MgAgAlSe3 in Cm, -3% uniaxial strain along [010] / GW (G0W0@HSE06) / calculated Eg^dir: 2.462 eV